r2SCAN+rVV10 run on alpha-cristobalite SiO2 (101) surface carrying 4.9 × 10¹⁴ single silanols/cm², band of the antisymmetric C-H stretch of CH3 bonded to Ga (4 modes per cell) at the reacting site after the step O-SiMe3* + GaMe3 → O-GaMe2* + SiMe4 (earlier: SiMe3(NMe2) binds at O-H and loses NMe2 as HNMe2), 1.6 nm² supercell (remark: the product may have lower forms) finished: average bond length for the stretching mode = 1.092 Å, longitudinal Cartesian force constant between the bonded atoms = 30.5 eV/Å²